Computed values

Within r2SCAN+rVV10, (Mg, Si) co-doped layered hexagonal GaN with 16.7% Mg and 16.7% Si on the cation sites, layers held flat (clamped to the wurtzite phase's (0001) plane at 0% biaxial strain, one quasi-random Ga32Mg8Si8N48 cell) (remark: not checked against measurements) is found to have an energy relative to the wurtzite film of 526.5 meV per formula unit.